{"formula": "germanium dioxide", "sg": "I41/amd, tetragonal", "case": "temperature: 300, bands: hse06, carriers: electrons, doping: 19", "xc": "perturbation theory (r²SCAN)", "electronic permittivity, as AMSET was given it": 3.7}
{"formula": "nickel(II) sulfide", "sg": "P42/mmc, tetragonal", "case": "no spin", "xc": "r²SCAN", "shear modulus [GPa]": 27.8, "Young's modulus [GPa]": 77.3}
{"formula": "Sc2ZnGa3Al9Si", "sg": "Pmmm, orthorhombic", "xc": "r²SCAN", "resistivity at 300 K [μΩ cm]": 12.7}
{"formula": "Na2MgNbS2F3", "sg": "P-6m2, hexagonal", "xc": "r²SCAN", "net moment [μB per atom]": 0.00}
{"formula": "SrTa2O6", "sg": "P-31m", "xc": "r²SCAN", "electronic permittivity": 3.77, "lowest optical vibration at Γ [cm⁻¹]": -17, "highest vibration at Γ, with the longitudinal shift [cm⁻¹]": 767, "static birefringence": 1.67}
{"formula": "ordered MoTe1.25Se0.75", "sg": "Cm, monoclinic", "xc": "HSE", "calculated band gap [eV]": 1.33}
{"formula": "Ta2Nb6O", "sg": "I4/mmm, tetragonal", "case": "(103) face", "xc": "r²SCAN", "work function [eV]": 3.78}
{"formula": "Mg2Ni9Ga8", "sg": "R-3m", "xc": "r²SCAN", "volume [Å³ per atom]": 13.3}
{"formula": "Cd3InSe4", "sg": "I-42m", "xc": "r²SCAN", "volume [Å³ per atom]": 30.1}
{"formula": "V2WO6", "sg": "Pbcn, orthorhombic", "xc": "r²SCAN+U", "calculated Kane energy of the transition across the least direct gap [eV]": 0.04, "calculated height of the onset of absorption above the band gap [eV]": 0.40, "birefringence at 589 nm": 0.082, "refractive index at 589 nm": 2.61}
{"formula": "Ba6PdTi2O11", "sg": "Immm, orthorhombic", "case": "gap: HSE06, wavelength: 589, thickness: 500", "xc": "r²SCAN with independent particles and HSE06's gap", "spread of the onset of absorption between polarisations [eV]": 0.65, "absorption coefficient at 589 nm [per μm]": 0.00, "limiting solar efficiency of a film 500 nm thick [%]": 1.9, "electronic permittivity by independent particles": 4.51}
{"formula": "dehydroxylated pyrophyllite (Al2Si4O11)", "xc": "r²SCAN+D4", "shear modulus [GPa]": 37, "Young's modulus [GPa]": 90}